Calculated properties

transition-state theory on HSE06-D3(BJ)//r2SCAN+rVV10 predicts that the etch step (*O)2GeF2 + HF(g) + H2O(g) → (*O)GeF3 + *OH + H2O(g) (HF breaking the Ge-O back bond, with H2O as the proton's relay; once the site has reacted with 1 HF; Ge in place of the reacting Si atom) on α-cristobalite SiO2(101) with 4.9 single silanols per nm² (1.63 nm² cell) (remark: r2SCAN+rVV10 missed its lab check on barriers; the products lie above the transition state; the saddle may be that of another motion) has a log10 k (k in s⁻¹, reaction from the adsorbed state, 25 °C) of -4.3, a log10 k (k in s⁻¹, reaction from the adsorbed state, 250 °C) of 3.0 and a log10 k (k in s⁻¹, reaction from the adsorbed state, 600 °C) of 7.0.